Computed values

We ran r²SCAN on Ba16 Hf1 S32 Sn7 (P1) and found that its ε∞ (r2SCAN) is 4.92.
We ran r²SCAN on Be1 Br24 Cl12 Cs12 Pb11 (P1) and found that its density ρ is 4.58 g/cm^3, its ΔE vs. competing phases is 33 meV/atom and its cohesive energy of the solid is 3.09 eV/atom.
When Fe1 Si1 Ti1 (Pnma) is calculated with r²SCAN, the bulk modulus K is 161 GPa.
We ran r²SCAN on Ga2 N4 Sr3 (Pnna) and found that its bulk modulus K is 89 GPa.
When As1 Mn2 (P4/nmm) (double counting: fixed, kelvin: 600) is calculated with r2SCAN+DMFT at 600 K with a fixed double counting, the magnetic-ion contribution to the states at the poorer edge of the DMFT gap (0 if there is no gap or a wide band sets it) is 0.00 %.
We ran r²SCAN on the (001) surface of LaRhS3 (Pnma) and found that its E_vac − E_VBM is 4.92 eV.
We ran the study of a defect (r2SCAN, against HSE06's band edges) on nitrogen incorporated on the oxygen sublattice in delta′-SrSiO₃ and found that its defect formation energy for a midgap Fermi level, minimized over the allowed atomic chemical potentials is 1.24 eV.
We ran PBEsol on Nb1 P1 (I4₁md) and found that its density ρ is 6.61 g/cm^3 and its DOS(EF) is 0.05 per eV per atom. Experiment gives it a density of 6.5 g/cm³ (tetragonal, 298 K).
When FeCrTeO6 (P-421m) is calculated with r2SCAN+U, the bulk modulus K is 212 GPa.
When Ge1 In2 Te1 (P4̄m2) is calculated with r2SCAN+rVV10, the density ρ is 5.55 g/cm^3, the ΔE vs. competing phases is 18 meV/atom and the cohesive energy of the solid is 3.17 eV/atom.
When As7 Cu1 In8 S32 (I4̄) is calculated with r2SCAN+rVV10, the net spin moment is 0.00 μB per atom.
When Ga2 Sc5 Tl1 (I4/mcm) is calculated with r²SCAN, the density ρ is 5.41 g/cm^3, the ΔE vs. competing phases is -3 meV/atom, the cohesive energy of the solid is 4.03 eV/atom and the DOS(EF) is 0.53 per eV per atom.
When the (110) surface of Zr5S2 (C2/c) is calculated with r2SCAN+rVV10, the work function Φ is 3.11 eV.
When tetragonal BaO₂ is calculated with r2SCAN (on a learned potential's structures, which DFT didn't relax again where its forces were small, with any size correction from that potential's own relaxations), the Em (H_i, lowest-barrier path) is 0.232 eV.
When Pd5Al6 (Immm) is calculated with r²SCAN, the bulk modulus K is 152 GPa.
We ran band alignment in G0W0 (on r2SCAN's bands) on the (101) surface of Ag(C₅H₅N)(SCN) (P2₁2₁2₁) (atoms: as cut) and found that its IP (G0W0) is 6.35 eV and its E_vac − E_CBM (G_0W_0) is 1.64 eV.
When PdAu2Zn (I4/mmm) is calculated with r²SCAN, the net spin moment is 0.00 μB per atom.
We ran r²SCAN on the (110) surface of double perovskite Ca₂CrTaO₆ and found that its specific surface energy is 1.49 J m-2.
We ran HSE06 on La2 O5 Ra2 (Cmce) and found that its E_f is -2.92 eV/atom.
We ran r²SCAN on Ni2 O3 (R3̄c) and found that its E_f is -1.07 eV/atom. Measurements on Ni2 O3 (phase not stated) find a formation enthalpy of -489.5 kJ/mol, or -1.015 eV/atom.
When the (101) surface of S2 Se3 Y4 (C2/m) is calculated with PBEsol, the work function Φ is 3.36 eV.
We ran r²SCAN on the (111) surface of Au1 Ga2 Ti1 (P4/mmm) and found that its work function Φ is 4.43 eV.
We ran r²SCAN on the (101) surface of B27 HfB and found that its specific surface energy is 2.62 J m-2.
We ran r2SCAN+rVV10, from the elastic constants on zinc-blende MgTe and found that its polycrystalline longitudinal sound velocity is 3.85 km/s, its polycrystalline transverse sound velocity is 1.87 km/s and its Debye characteristic temperature from elastic data is 192 K.